## the gas-phase dissociative electron attachment e⁻ + HfF4(AsH3) → HfF3(AsH3)⁻ (as loosely held pieces) + F
CCSD(T)//ωB97X-D3(BJ) results
remark: not checked against measurements
thermochemical threshold E_th(0 K): 5.79 eV

## gas-phase dissociative electron attachment e⁻ + TeMe(OSiMe3) → TeMe + OSiMe3⁻
r²SCAN-D4//ωB97X-D3(BJ) results
remark: not checked against measurements
thermochemical threshold E_th(0 K): -0.19 eV

## gas-phase ion-pair formation e⁻ + Mn(OH)(hfac) → Mn(hfac)⁺ + OH⁻ + e⁻, hfac: hexafluoroacetylacetonato
PBE0-D3(BJ)//ωB97X-D3(BJ) results
remark: not checked against measurements
thermochemical threshold E_th(0 K): 9.71 eV

## gas-phase dissociative electron attachment e⁻ + MgCp(vinyl) → MgCp + C2H3⁻
CCSD(T)//ωB97X-D3(BJ) results
remark: not checked against measurements
thermochemical threshold E_th(0 K): 2.45 eV

## gas-phase dissociative electron attachment e⁻ + Co(CO)(NO)(PMe3) → Co(NO)(PMe3)⁻ + CO
B2GP-PLYP-D3(BJ)//ωB97X-D3(BJ) results
remark: not checked against measurements; an electronic state is unsure; a structure keeps a stray imaginary mode
thermochemical threshold E_th(0 K): 1.77 eV

## the gas-phase dissociative ionization e⁻ + CoCp(CO)(OH2) → CoCp(CO) + H2O⁺ + 2 e⁻
ωB97M-V//ωB97X-D3(BJ) results
remark: not checked against measurements; a ground state's spin is unsure
thermochemical threshold E_th(0 K): 12.79 eV

## gas-phase dissociative ionization e⁻ + LaCl3(PMe3) → LaCl2(PMe3)⁺ + Cl + 2 e⁻
PBE0-D3(BJ)//ωB97X-D3(BJ) results
remark: not checked against measurements
thermochemical threshold E_th(0 K): 10.45 eV

## gas-phase dissociative electron attachment e⁻ + SbMe2(NHtBu) → SbMe2⁻ + NHtBu
r²SCAN-D4//ωB97X-D3(BJ) results
remark: not checked against measurements
thermochemical threshold E_th(0 K): 1.56 eV

## gas-phase ion-pair formation e⁻ + CoCp(CO)(thf) → CoCp(thf)⁻ (as loosely held pieces) + CO⁺ + e⁻, thf: tetrahydrofuran
ωB97M-V//ωB97X-D3(BJ) results
remark: not checked against measurements; a ground state's spin is unsure
thermochemical threshold E_th(0 K): 15.68 eV

## gas-phase dissociative electron attachment e⁻ + SbH2(OtBu) → SbH(OtBu)⁻ + H
r²SCAN-D4//ωB97X-D3(BJ) results
remark: not checked against measurements
thermochemical threshold E_th(0 K): 1.44 eV

## gas-phase dissociative electron attachment e⁻ + Se(NEt2)(OH) → Se(OH) + NEt2⁻
r²SCAN-D4//ωB97X-D3(BJ) results
remark: not checked against measurements
thermochemical threshold E_th(0 K): 1.44 eV

## gas-phase dissociative ionization e⁻ + Hf(iPr)(NMe2)3 → Hf(NMe2)3 + iPr⁺ + 2 e⁻
r²SCAN-D4//ωB97X-D3(BJ) results
remark: not checked against measurements
thermochemical threshold E_th(0 K): 10.17 eV

## gas-phase dissociative ionization e⁻ + Si(CH2tBu)Cl3 → SiCl3⁺ + CH2tBu + 2 e⁻
CCSD(T)//ωB97X-D3(BJ) results
remark: not checked against measurements
thermochemical threshold E_th(0 K): 11.73 eV

## gas-phase dissociative electron attachment e⁻ + Sc(OH)(OEt)2 → Sc(OH)(OEt)⁻ + OEt
CCSD(T)//ωB97X-D3(BJ) results
remark: not checked against measurements; a structure keeps a stray imaginary mode
thermochemical threshold E_th(0 K): 4.24 eV

## gas-phase ion-pair formation e⁻ + TiPh(OMe)3 → TiPh(OMe)2⁺ (rearranged) + OCH3⁻ + e⁻
r²SCAN-D4//ωB97X-D3(BJ) results
remark: not checked against measurements
thermochemical threshold E_th(0 K): 9.00 eV

## the gas-phase dissociative electron attachment e⁻ + Mn(EtCp)(OH) → Mn(EtCp) + OH⁻
PBE0-D3(BJ)//ωB97X-D3(BJ) results
remark: not checked against measurements
thermochemical threshold E_th(0 K): 2.48 eV